First-principles data

Formula; Space group; Case; Method; Remark; Result
Rh2Sb; Fm-3m; -; AM05; doubtful: it includes the strain energy of another functional's geometry; enthalpy of formation -0.27 eV/atom
NiMoSi2; P4/nmm; -; HSE06 hybrid DFT; doubtful: it includes the strain energy of another functional's geometry; enthalpy of formation -0.54 eV/atom
Ni5Ti; Cmmm; uniaxial strain ∥ [001]: -2%; HSE06 hybrid DFT; -; calculated E_g 0.00 eV
In3As2Sb; Imm2; -; r2SCAN meta-GGA; -; cell volume per atom 30.6 Å³ per atom